Crystal  Symmetry  Case  Theory  E_surf [J/m²]
AgPm2  P4/mmm  (110) slab  DFT (r2SCAN)  0.89
BiZrO4  P-1  (01-1) surface  DFT (r2SCAN)  0.71
In2Sc3Se6  C2/m  (001) slab  r2SCAN+rVV10  0.17
Bi3HgLi4  P4/mmm  (113) slab  r2SCAN+rVV10  0.53
CdCuGaS3  Cm  (11-2) slab  r2SCAN+rVV10  0.69
RuTb4Te  Pnma  (001) slab  DFT (r2SCAN)  0.79
NiSb2O4  P42/mbc  (210) surface  r2SCAN+U+rVV10  0.71
NbO(AsO4)  P4/n  (001) surface  r2SCAN+rVV10  0.59